Formula & System & Method & Remark & Result \\
\hline
Si$_2$H$_6$(ads) → 2 SiH$_3$(ads) on Mo(110) with 8.0 preadsorbed O atoms per nm² & A = 1.12 nm² & harmonic transition-state theory on optB88-vdW//rev-vdW-DF2 & the same calculation in rev-vdW-DF2 missed its lab check on clean surfaces' barriers; the layer rearranges into a higher form than its reference, and a lower one may exist & log10 of the reaction probability per collision from the gas (300 °C, if the layer doesn't block it) 0.0 \\
reaction Al(acac)Cl2* → Al(acac)Cl* + Cl* on Al-terminated θ-CuAl2(001) & acac: acetylacetonate & harmonic transition-state theory on optB88-vdW//rev-vdW-DF2 & the same calculation in rev-vdW-DF2 missed its lab check on barriers & log10 of the reaction probability per collision from the gas (300 °C) 0.0 \\
reaction Ru(CH2CHCHCH2)(PhEt)* → Ru(cyclo[C(CHCH3)CHCHCHCHCH])(CH2CHCHCH2)* + H* on Ru(0001) precovered with 0.6 PhEt per nm² & 1.59 nm² cell, PhEt: ethylbenzene & harmonic transition-state theory on RPBE//rev-vdW-DF2 & may be too fast, as any rise to the separated fragments isn't counted & log10 of the reaction probability per collision from the gas (300 °C, if the layer doesn't block it) -12.0 \\
N$_2$H$_4$(ads) → 2 NH$_2$(ads) on Rh(111) with 4.0 preadsorbed Cl atoms per nm² & A = 1.01 nm² & harmonic transition-state theory on optB88-vdW//rev-vdW-DF2 & the same calculation in rev-vdW-DF2 missed its lab check on clean surfaces' barriers; any barrier to entering the layer is left out & log10 of the reaction probability per collision from the gas (300 °C, if the layer doesn't block it) 0.0 \\
decomposition of surface-bound SiH(CH$_3$)$_3$ to surface-bound Si(CH$_3$)$_3$ and H on Ir(111) with 11.6 coadsorbed F atoms per nm² & A = 1.03 nm² & harmonic transition-state theory on rev-vdW-DF2 & this method missed its lab check on clean surfaces' barriers; any barrier to entering the layer is left out; may be too fast, as any rise to the separated fragments isn't counted & log10 of the reaction probability per collision from the gas (300 °C, if the layer doesn't block it) 0.0 \\
the reaction MoOCl4* → MoCl4* + O* on Si-terminated tetragonal MoSi2(112) precovered with 19.4 Mo per nm² & 1.24 nm² cell & harmonic transition-state theory on RPBE//rev-vdW-DF2 & the barrier may be far too high, as the path may not begin at the reactant's lowest pose; the surface itself rearranges; the layer rearranges into a lower form than its reference; only an estimate, as no saddle converged; may be too fast, as any rise to the separated fragments isn't counted & log10 of the reaction probability per collision from the gas (300 °C) 0.0 \\